First-principles data

the gas-phase dissociative electron attachment e⁻ + Mo(tBu)Cl5 → MoCl5 + tBu⁻ by ωB97M-V//ωB97X-D3(BJ) (remark: not checked against measurements; the neutral has a lower form) -> thermochemical threshold energy at 0 K 0.21 eV